{"formula": "InGaZnO4", "sg": "P2/m", "case": "Ga on Zn's site next to Zn on Ga's site, Ga and Zn ordered in rows, charge +1, spin 1/2, about C1 symmetry, nucleus: Zn with 4 O at 1.93 to 2.05 Å, part of the defect, 2.49 Å from the atom with the most spin", "xc": "r2SCAN on HSE06 geometries", "remark": "the isotropic part lacks core polarization", "isotropic ⁶⁷Zn hyperfine coupling a [MHz]": -23.9, "axial ⁶⁷Zn hyperfine coupling b (A∥ = a + 2b) [MHz]": 3.99}
{"formula": "wurtzite zinc monoxide", "case": "carbon incorporated on the oxygen sublattice, charge 0, spin 1, about C1 symmetry, nucleus: Zn with 3 O at 1.96 to 1.98 Å and 1 C at 2.05 Å, 2.05 Å from the atom with the most spin", "xc": "r2SCAN on HSE06 geometries", "remark": "the isotropic part lacks core polarization", "isotropic ⁶⁷Zn hyperfine coupling a [MHz]": 18.8, "axial ⁶⁷Zn hyperfine coupling b (A∥ = a + 2b) [MHz]": 5.33}
{"formula": "diamond cubic Si", "sg": "Fd-3m", "case": "Sn on Si's site next to Zn on Si's site, charge -1, spin 1/2, about C3v symmetry, nucleus: Zn with 3 Si at 2.33 to 2.34 Å and 1 Sn at 2.66 Å, part of the defect, 2.66 Å from the atom with the most spin", "xc": "PBEsol on HSE06 geometries", "remark": "the isotropic part lacks core polarization", "isotropic ⁶⁷Zn hyperfine coupling a [MHz]": 15.9, "axial ⁶⁷Zn hyperfine coupling b (A∥ = a + 2b) [MHz]": 8.49}